AlNiRuNb (space group P4mm) was studied in DFT (r2SCAN), where its ΔE_f equals -0.45 eV per atom.

Within DFT (r2SCAN), CuCs3F6 (space group P-1) is found to have a ΔE_f of -2.55 eV per atom.

Within hybrid DFT (HSE06), SnSi2Ge3 (space group P3m1) (-0.5% biaxial strain in the (0001) plane) (remark: doubtful) is found to have a computed bandgap energy of 0.33 eV.

BiAgSTe (space group R3m) was studied in hybrid DFT (HSE06), where its ΔE_f equals -0.21 eV per atom.

Sr2CuIrIn4 (space group Amm2) was studied in DFT (r2SCAN), where its V/N equals 24.3 A^3/atom.

Within DFT-PBEsol, Ga4SnSb2Te (space group I-42m) (remark: doubtful) is found to have a κ_L along the c axis at 300 K of 11.49 W/m-K.

Sc4C2SbTe (space group P-6m2) was studied in hybrid DFT (HSE06), where its computed bandgap energy equals 0.00 eV.

SrBaSi (space group F-43m) was studied in DFT-PBEsol (remark: without LO-TO splitting), where its maximum zone-center phonon frequency (no LO-TO splitting) equals 168 cm-1.

Pb5HgSe6 (space group C2/m) was studied in hybrid DFT (HSE06), where its computed minimum direct band gap equals 1.204 eV.

Within DFT-PBEsol, Zr3Ga2ScN6 (space group C2/m) is found to have a density of electronic states g(E) within roughly 0.4 eV on either side of the Fermi level of 0.261 states/eV per atom, a VRH shear modulus G of 123.5 GPa, an E_VRH of 311.6 GPa, a maximum zone-centre vibrational frequency of the computational cell of 595.6 cm-1, a ΔE_mix vs. P4/mmm ScZrN2 and P4/mmm GaZrN2 of 20.71 meV/atom and a Poisson's ratio ν_H in the Hill approximation of 0.262.

Within SCAN+rVV10, Zr3Co4Ge4 (space group Immm) (remark: doubtful: it includes the strain energy of another functional's geometry) is found to have a ΔE_f of -0.70 eV per atom.

Within AM05, Pd9V2Ta (space group P-3m1) is found to have a net magnetic moment μ of 0.30 μB per atom.

Within DFT (r2SCAN), HgZn2AsI3 (space group Pm) (+1.6% biaxial strain in the (010) plane) is found to have an elastic strain energy of 1.899 meV/atom and a mean biaxial stress (tension positive) of 0.526 GPa.

Within r²SCAN0, BiCuSeO (space group P4/nmm) (+1.5% biaxial strain in the (001) plane, other dimensions held) (remark: doubtful) is found to have a computed bandgap energy of 1.93 eV. Experiment gives unstrained BiCuSeO (ZrSiCuAs type, P4/nmm) a band gap of 0.8 eV (indirect).

MoTa (space group Fd-3m) was studied in DFT-PBEsol, where its density of electronic states g(E) within roughly 0.2 eV on either side of the Fermi level equals 0.691 states/eV per atom, its average v_F equals 6.930 10⁵ m/s, its VRH shear modulus G equals 74.92 GPa, its E_VRH equals 204.0 GPa, its C11 equals 385.6 GPa and its C12 equals 174.9 GPa.

Within hybrid DFT (HSE06), PbMgSeS (space group I4_1md) is found to have a computed minimum direct band gap of 1.699 eV and a hole effective mass m_h* harmonically averaged over directions of 0.231 m_e.

Within DFT-PBEsol, Mn3ZnC (space group Pm-3m) (+2.4% biaxial strain in the (110) plane) is found to have a V/N of 11.2 A^3/atom.

Within DFT (LDA), Al4AgTi5 (space group P4/mmm) is found to have a ΔE_f of -0.35 eV per atom.

ordered CdS0.8Se0.2 (space group R3m) was studied in SevenNet-l3i5 (machine-learned potential), where its V/N equals 26.9 A^3/atom.

NbCrSr2O6 (space group C2/m) was studied in r²SCAN+rVV10 (remark: not the ground state; doubtful), where its hole effective mass m_h* harmonically averaged over directions equals 2.892 m_e.

Hg3ZnTe4 (space group Amm2) was studied in DFT (LDA), where its computed bandgap energy equals 0.00 eV.

A15 SnMo3 (space group Pm-3n) (+0.8% biaxial strain in the (110) plane) was studied in PBEsol+DMFT, where its largest lasting magnetic moment of any d shell in the paramagnetic regime equals 0.102 μ_B, its maximum instantaneous local moment of a d shell equals 1.770 μ_B and its quasiparticle mass renormalization equals 1.122.

Within DFT (LDA), CsSbCl6 (space group R-3) is found to have a lowest zone-center optical phonon frequency (negative if imaginary) of 55.22 cm-1.

Hf3Ba4O10 (space group I4/mmm) (at 4 GPa) was studied in MACE-MPA-0+D3(BJ) (machine-learned potential), where its V/N equals 15.1 A^3/atom.

AlScBa (space group P4/nmm) was studied in DFT-PBEsol, where its C33 equals 42.60 GPa, its C44 equals 12.76 GPa, its Poisson's ratio ν_H in the Hill approximation equals 0.283, its longitudinal wave speed c_L in a polycrystal equals 3.715 km/s, its polycrystalline transverse sound velocity equals 2.043 km/s and its θ_D from elastic constants equals 214.6 K.

ScYLi2Se4 (space group P2/m) was studied in DFT-PBEsol (remark: doubtful), where its static dielectric constant equals 20.9.

LiBa2O3 (space group Immm) was studied in DFT (r2SCAN), where its V/N equals 17.2 A^3/atom.

Within hybrid DFT (HSE06), Zr2Mg (space group C2/m) is found to have a V/N of 23.5 A^3/atom.

Cu3O (space group P-31m) (at 6 GPa) was studied in r²SCAN+D4, where its density of electronic states g(E) within roughly 0.2 eV on either side of the Fermi level equals 0.201 states/eV per atom.

NbSnS2Se2 (space group P-3m1) (-1.2% biaxial strain in the (0001) plane) was studied in HSE06+D3(BJ), where its computed bandgap energy equals 0.00 eV.

Within hybrid DFT (HSE06), C (space group Fd-3m) is found to have a computed minimum direct band gap of 6.998 eV. Experiment gives it a smallest direct gap of 7.3 eV (diamond, 298 K).

L21 SnCo2Mn (-3% biaxial strain in the (001) plane) was studied in hybrid DFT (HSE06) (remark: doubtful; without LO-TO splitting), where its maximum zone-center phonon frequency (no LO-TO splitting) equals 236 cm-1.